DFT results

YSc3Al2N6 (Cm) was studied in LDA (remark: doubtful: it includes the strain energy of another functional's geometry), where its energy of mixing from Sc2AlN3 and Y2AlN3 in the C2/m structure equals 29.16 meV/atom.